First-principles data

low-density a-InGaZnO₄ (ρ = 5.53 g/cm³), H atom (neighbours Ga at 1.56 Å (which has 3 O); nearest O at 2.28 and 2.43 Å) at interstitial H (charge -1; as H on metal; nearest metals Ga at 1.6 Å, In at 2.5 Å, In at 2.5 Å, Zn at 2.6 Å and Ga at 2.6 Å) by HSE06 on r2SCAN geometries (remark: such values missed their lab check, which had only other elements; a learned potential made the glass; usually not the lowest form at this charge) => ²H quadrupole coupling constant C_Q 0.075 MHz, electric-field-gradient (EFG) asymmetry η 0.07
non-crystalline In–Ga–Zn oxide with [In]:[Ga]:[Zn] = 3:1:1, H atom (neighbours In at 1.80 Å (which has 5 O), In at 2.17 Å (5 O); nearest O at 2.46 and 2.72 Å) at interstitial H (charge -1; as H on metal; nearest metals In at 1.8 Å, In at 2.2 Å, Ga at 2.9 Å, In at 3.0 Å and Zn at 3.7 Å) by LAK on r2SCAN geometries (remark: such values missed their lab check, which had only other elements; a learned potential made the glass; usually not the lowest form at this charge; includes a lasting rearrangement of the glass) => ²H quadrupole coupling constant C_Q 0.045 MHz, electric-field-gradient (EFG) asymmetry η 0.37